First-principles data

r2SCAN meta-GGA run on tetragonal intermetallic Ti2NbZn (No. 139), (100) slab, d_slab = 5.9 Å finished: average nearest-neighbor distance = 2.740 angstrom, separation of the film's two opposite outermost atomic planes = 3.906 angstrom, minimum atomic pair distance r_min = 2.710 angstrom
r2SCAN meta-GGA run on Rh8Al (I4/mmm), (110) surface, 11.3 Å film finished: average nearest-neighbor distance = 2.625 angstrom, separation of the film's two opposite outermost atomic planes = 9.322 angstrom, minimum atomic pair distance r_min = 2.598 angstrom
r2SCAN meta-GGA run on tetragonal intermetallic GaBi2 (No. 139), (100) slab, d_slab = 9.3 Å finished: average nearest-neighbor distance = 3.003 angstrom, separation of the film's two opposite outermost atomic planes = 7.293 angstrom, minimum atomic pair distance r_min = 2.966 angstrom
DFT (PBEsol) run on tetragonal intermetallic RuIr2Co (No. 139), (100) slab, d_slab = 5.6 Å (remark: doubtful) finished: average nearest-neighbor distance = 2.574 angstrom, separation of the film's two opposite outermost atomic planes = 3.611 angstrom, minimum atomic pair distance r_min = 2.550 angstrom
HSE06 hybrid DFT run on tetragonal ordered Mg0.5Zn0.5Se (No. 122), (110) slab, d_slab = 8.2 Å finished: average nearest-neighbor distance = 2.444 angstrom, separation of the film's two opposite outermost atomic planes = 6.583 angstrom, minimum atomic pair distance r_min = 2.387 angstrom
r2SCAN meta-GGA run on orthorhombic magnesium nickel arsenide (MgNi2As) (No. 63), (010) slab, d_slab = 14.4 Å finished: average nearest-neighbor distance = 2.395 angstrom, separation of the film's two opposite outermost atomic planes = 13.34 angstrom, minimum atomic pair distance r_min = 2.243 angstrom
DFT (PBEsol) run on LaTaSi3, (11-20) film, about 9 Å thick (on the ordered crystal's own axes), with Ge for the outermost Si finished: average nearest-neighbor distance = 2.597 angstrom, z_max − z_min of the atomic positions = 8.862 angstrom, nearest-neighbour distance from a substitution site to the rest of the slab = 2.499 angstrom
r2SCAN meta-GGA run on Cu2SiSe4 (I-42m), (101) surface, 9.5 Å film finished: average nearest-neighbor distance = 2.293 angstrom, separation of the film's two opposite outermost atomic planes = 8.543 angstrom, minimum atomic pair distance r_min = 2.254 angstrom
r2SCAN meta-GGA run on FrAlGe (P4/nmm), (100) surface, 10.8 Å film finished: average nearest-neighbor distance = 2.935 angstrom, separation of the film's two opposite outermost atomic planes = 9.944 angstrom, minimum atomic pair distance r_min = 2.495 angstrom
r2SCAN meta-GGA run on orthorhombic palladium platinum germanide (Pd2PtGe2) (No. 36), (100) slab, d_slab = 3.8 Å finished: average nearest-neighbor distance = 2.404 angstrom, separation of the film's two opposite outermost atomic planes = 2.129 angstrom, minimum atomic pair distance r_min = 2.352 angstrom
r2SCAN+D3(BJ) run on Mg2VI6 (C2/m), sheet, 1 layer finished: average nearest-neighbor distance = 2.886 angstrom, z_max − z_min of the atomic positions = 3.362 angstrom, length of lattice vector a = 4.134 angstrom, b-axis length = 21.44 angstrom
r2SCAN meta-GGA run on Sc7Co2Se2 (Imm2), (010) surface, 20.7 Å film finished: average nearest-neighbor distance = 2.594 angstrom, separation of the film's two opposite outermost atomic planes = 19.36 angstrom, minimum atomic pair distance r_min = 2.407 angstrom